Within r2SCAN, CuAlSe2 (R3m) is found to have an absorption of a small sphere in water (400 to 700 nm) of 4.4 μm²/μm³ and an absorption of a small sphere in water (700 to 1350 nm) of 0.71 μm²/μm³.

Within r2SCAN, AuNi$_{2}$Mn (P4/mmm, No. 123) is found to have an absorption of a small sphere in water (400 to 700 nm) of 12 μm²/μm³ and an absorption of a small sphere in water (700 to 1350 nm) of 5.8 μm²/μm³.

Within r2SCAN, AuIrSr$_{2}$N (P4/mmm, No. 123) is found to have an absorption of a small sphere in water (400 to 700 nm) of 25 μm²/μm³ and an absorption of a small sphere in water (700 to 1350 nm) of 8.3 μm²/μm³.

ZnCu$_{3}$Y$_{2}$ (Fmmm, No. 69) was studied in r2SCAN, where its absorption of a small sphere in water (400 to 700 nm) equals 34 μm²/μm³ and its absorption of a small sphere in water (700 to 1350 nm) equals 3.2 μm²/μm³.

Within r2SCAN, Al$_{3}$InSr$_{4}$ (Pmm2, No. 25) is found to have an absorption of a small sphere in water (400 to 700 nm) of 26 μm²/μm³ and an absorption of a small sphere in water (700 to 1350 nm) of 8.3 μm²/μm³.

Within r2SCAN, InCoAs (Pmn2$_{1}$, No. 31) is found to have an absorption of a small sphere in water (400 to 700 nm) of 10 μm²/μm³ and an absorption of a small sphere in water (700 to 1350 nm) of 3.6 μm²/μm³.

In$_{6}$Zr$_{5}$Mg (C2/m, No. 12) was studied in r2SCAN, where its absorption of a small sphere in water (400 to 700 nm) equals 13 μm²/μm³ and its absorption of a small sphere in water (700 to 1350 nm) equals 5.7 μm²/μm³.

CuScSi (P6$_{3}$mc, No. 186) was studied in r2SCAN, where its absorption of a small sphere in water (400 to 700 nm) equals 13 μm²/μm³ and its absorption of a small sphere in water (700 to 1350 nm) equals 2.5 μm²/μm³.

Lu$_{3}$As$_{2}$Se (P$\bar{3}$m1, No. 164) was studied in r2SCAN, where its absorption of a small sphere in water (400 to 700 nm) equals 7.0 μm²/μm³ and its absorption of a small sphere in water (700 to 1350 nm) equals 19 μm²/μm³.

AlCoPa (P$\bar{6}$2m, No. 189) was studied in r2SCAN, where its absorption of a small sphere in water (400 to 700 nm) equals 9.3 μm²/μm³ and its absorption of a small sphere in water (700 to 1350 nm) equals 3.7 μm²/μm³.

ZnMg$_{4}$Y$_{5}$ (P4/mmm, No. 123) was studied in r2SCAN, where its absorption of a small sphere in water (400 to 700 nm) equals 20 μm²/μm³ and its absorption of a small sphere in water (700 to 1350 nm) equals 6.6 μm²/μm³.

Within r2SCAN, Ir$_{2}$Y$_{2}$Sr (I4/mmm, No. 139) is found to have an absorption of a small sphere in water (400 to 700 nm) of 15 μm²/μm³ and an absorption of a small sphere in water (700 to 1350 nm) of 6.4 μm²/μm³.

Within r2SCAN, Cu2PrGe2 (I4/mmm, tetragonal) is found to have an absorption of a small sphere in water (400 to 700 nm) of 16 μm²/μm³ and an absorption of a small sphere in water (700 to 1350 nm) of 6.2 μm²/μm³.

Al$_{2}$In$_{2}$Sr$_{3}$ (Immm, No. 71) was studied in r2SCAN, where its absorption of a small sphere in water (400 to 700 nm) equals 23 μm²/μm³ and its absorption of a small sphere in water (700 to 1350 nm) equals 7.3 μm²/μm³.

Within r2SCAN, PdNi$_{2}$Ti (P4/mmm, No. 123) is found to have an absorption of a small sphere in water (400 to 700 nm) of 7.0 μm²/μm³ and an absorption of a small sphere in water (700 to 1350 nm) of 1.5 μm²/μm³.

Pd$_{2}$Rh$_{3}$Mo$_{3}$ (Immm, No. 71) was studied in r2SCAN, where its absorption of a small sphere in water (400 to 700 nm) equals 6.9 μm²/μm³ and its absorption of a small sphere in water (700 to 1350 nm) equals 2.6 μm²/μm³.

Within r2SCAN, Ga$_{3}$AgSr$_{4}$ (Pmm2, No. 25) is found to have an absorption of a small sphere in water (400 to 700 nm) of 29 μm²/μm³ and an absorption of a small sphere in water (700 to 1350 nm) of 8.8 μm²/μm³.

RhFe$_{2}$Si (P4mm, No. 99) was studied in r2SCAN, where its absorption of a small sphere in water (400 to 700 nm) equals 14 μm²/μm³ and its absorption of a small sphere in water (700 to 1350 nm) equals 3.9 μm²/μm³.

CuZn6Ga2 (Immm) was studied in r2SCAN, where its absorption of a small sphere in water (400 to 700 nm) equals 11 μm²/μm³ and its absorption of a small sphere in water (700 to 1350 nm) equals 1.7 μm²/μm³.

B2 MgEr was studied in r2SCAN, where its absorption of a small sphere in water (400 to 700 nm) equals 19 μm²/μm³ and its absorption of a small sphere in water (700 to 1350 nm) equals 6.3 μm²/μm³.

Within r2SCAN, Au$_{5}$Cu$_{2}$Si (Cmcm, No. 63) is found to have an absorption of a small sphere in water (400 to 700 nm) of 20 μm²/μm³ and an absorption of a small sphere in water (700 to 1350 nm) of 3.3 μm²/μm³.

Sc2AgAu (P4/mmm) was studied in r2SCAN, where its absorption of a small sphere in water (400 to 700 nm) equals 27 μm²/μm³ and its absorption of a small sphere in water (700 to 1350 nm) equals 10 μm²/μm³.

NiSr$_{2}$Si$_{3}$ (Pmm2, No. 25) was studied in r2SCAN, where its absorption of a small sphere in water (400 to 700 nm) equals 15 μm²/μm³ and its absorption of a small sphere in water (700 to 1350 nm) equals 6.0 μm²/μm³.

Within r2SCAN, PtNi$_{3}$LaB (P6/mmm, No. 191) is found to have an absorption of a small sphere in water (400 to 700 nm) of 13 μm²/μm³ and an absorption of a small sphere in water (700 to 1350 nm) of 4.9 μm²/μm³.